{"formula": "orthorhombic Ta₃CN₂", "sg": "Amm2, No. 38", "xc": "DFT (LDA)", "density of states within about 0.4 eV of the Fermi energy [states/eV per atom]": 0.226}
{"formula": "TaWMo", "sg": "I4mm", "case": "(100) surface, 6.4 Å film", "xc": "DFT-PBEsol", "work function Φ [eV]": 4.3}
{"formula": "tetragonal ZrVF₆", "sg": "I4/mmm, No. 139", "case": "Ti_V, 1 out of 4", "xc": "DFT-PBEsol", "ΔE_sub [eV]": -0.9}
{"formula": "tetragonal Zn₂SeO", "sg": "P4̄m2, No. 115", "xc": "DFT-PBEsol", "remark": "doubtful: the cell and its end members may not have kept one structure", "energy of mixing ΔE_mix (reference states: ZnSe and ZnO, both in space group F4̄3m) [meV per atom]": 158.2}
{"formula": "monoclinic Mg₂Zn₄S₃Te₃", "sg": "Cm, No. 8", "case": "Au_Zn (next to 1 S and 3 Te), 1 out of 12", "xc": "DFT-r2SCAN", "ΔE_sub [eV]": 1.9}
{"formula": "rhombohedral HfTa₄C₅ (tetratantalum hafnium pentacarbide)", "sg": "R3̄m, No. 166", "case": "neutral Vac_C (site 1 of 3), supercell of 40 atoms", "xc": "DFT-PBEsol", "density of states within about 0.4 eV of the Fermi energy [states/eV per atom]": 0.307}
{"formula": "monoclinic Mo₄O₂Se₃Te₃", "sg": "Pm, No. 6", "xc": "DFT-r2SCAN", "density of states within about 0.4 eV of the Fermi energy [states/eV per atom]": 0.296}
{"formula": "HfSiC2", "sg": "P3m1", "case": "neutral Hf vacancy (site 1 of 3), 36-atom cell", "xc": "DFT-HSE06", "remark": "doubtful: the moment doesn't fit the electron count, so bands are partly filled on this k-mesh", "calculated width of the largest electronic gap close to E_F [eV]": 0.294, "calculated energy separation between the highest filled and lowest empty states [eV]": 0.000, "M_tot per cell [μB]": 1, "largest local spin magnetic moment μ_spin [μB]": 0.405}
{"formula": "delta-hafnium mononitride", "xc": "DFT-PBE", "length of lattice vector a [Å]": 4.544, "observed": "a = 4.5 Å (NaCl type)"}
{"formula": "Nb₂STe₃", "case": "two-dimensional structure", "xc": "DFT-PBEsol", "length of lattice vector a [Å]": 3.497, "lattice parameter b [Å]": 6.146, "average nearest-neighbor distance ⟨d_NN⟩ [Å]": 2.596, "distance between the outermost atomic planes [Å]": 3.844, "mean bond length at the Te site for 3-fold coordination [Å]": 2.798}
{"formula": "Y2ScGaN4", "sg": "R3m", "case": "(11-20) surface, 4.9 Å film", "xc": "DFT-PBE", "valence band maximum below the vacuum level [eV]": 3.3}
{"formula": "orthorhombic AgTaS₃", "sg": "Cmcm, No. 63", "case": "(110) slab, film 13.0 angstroms in thickness", "xc": "DFT-r2SCAN", "electron affinity χ [eV]": 5.3}
{"formula": "α-tungstic oxide", "sg": "P4/nmm, No. 129", "xc": "DFT-PBE", "remark": "doubtful", "compression modulus [GPa]": 141, "observed": "WO3 (P21/c): bulk modulus = 27 GPa"}
{"formula": "hexagonal SrPtAs", "sg": "P6₃/mmc, No. 194", "xc": "DFT (LDA)", "remark": "doubtful: it includes the strain energy of another functional's geometry", "formation enthalpy [eV atom⁻¹]": -1.0}
{"formula": "cubic Na₂Zn₃Te₄", "sg": "P4̄3m, No. 215", "xc": "rSCAN", "electron band mass [m_e]": 0.13}
{"formula": "trigonal InGaAlP₃", "sg": "P3m1, No. 156", "xc": "DFT-PBE", "remark": "doubtful", "⟨ε_∞⟩": 10.05}
{"formula": "rock-salt scandium mononitride", "sg": "Fm3̄m, No. 225", "case": "(110) slab, film 11.1 angstroms in thickness", "xc": "AM05", "remark": "doubtful: it includes the strain energy of another functional's geometry", "surface formation energy [J/m2]": 3.0}
{"formula": "TaNbAsP", "sg": "Imm2", "xc": "DFT-PBE", "formation enthalpy [eV atom⁻¹]": -0.8}
{"formula": "Pt4TeS3Se4", "case": "sheet", "xc": "DFT-PBEsol", "formation enthalpy [eV atom⁻¹]": -0.4}
{"formula": "W₃Ge₂Si₄", "case": "(100) slab, ~12 Å thick ({112} of the parent tetragonal lattice)", "xc": "DFT-PBE", "density of states within about 0.2 eV of the Fermi energy [states/eV per atom]": 0.402}
{"formula": "triclinic In₅GaAs₂P₄", "sg": "P1, No. 1", "xc": "PET-OMAD-S (machine-learned potential)", "G_VRH [GPa]": 29.56, "E_Hill [GPa]": 76.54, "maximum zone-centre vibrational frequency of the computational cell [cm-1]": 340.9, "energy of mixing ΔE_mix (reference states: Ga₃AsP₂ and In₃AsP₂, both in space group Cmc21) [meV per atom]": 4.395, "ν (Hill average)": 0.295, "H_V (empirical estimate) [GPa]": 4.464}
{"formula": "theta-Al2O3", "sg": "C2/m", "case": "(110) surface, 5.7 Å film", "xc": "DFT-PBE", "surface formation energy [J/m2]": 1.4, "observed": "Al2O3 (phase not stated): mean surface energy = 0.9 J/m²"}
{"formula": "orthorhombic ScAlTa₂O₈", "sg": "Imm2, No. 44", "case": "P_O (site 1 of 4), 1 out of 24", "xc": "DFT-PBE", "M_tot per cell [μB]": 1, "largest local spin magnetic moment μ_spin [μB]": 0.293}
{"formula": "trigonal In₃GaSe₃S", "sg": "P3m1, No. 156", "case": "N_S, 1 in every 4, with -3% equibiaxial strain parallel to (0001) in the ordered crystal's frame", "xc": "PBE+D3(BJ)", "length of lattice vector a [Å]": 3.811, "c-axis lattice parameter [Å]": 16.29, "mean distance between the dopant and its 3 nearest neighbours [Å]": 2.127, "relative change in volume per atom [%]": -2.357}